Calculated properties

When zinc uranate (ZnUO₄) (#60) is calculated with DD-r²SCANH with spin-orbit coupling, the lowest direct band-to-band transition energy minus band gap in DD-r2SCANH is 0.02 eV.
We ran DD-r²SCANH with spin-orbit coupling on Li4Bi3SbSe8 (R-3m) and found that its lowest direct band-to-band transition energy minus band gap in DD-r2SCANH is 0.30 eV.
We ran DD-r²SCANH with spin-orbit coupling on CuBe3AlO5 (P3m1) and found that its lowest direct band-to-band transition energy minus band gap in DD-r2SCANH is 0.06 eV.
When Ga₃F₈ (#71) is calculated with DD-r²SCANH with spin-orbit coupling, the lowest direct band-to-band transition energy minus band gap in DD-r2SCANH is 0.11 eV.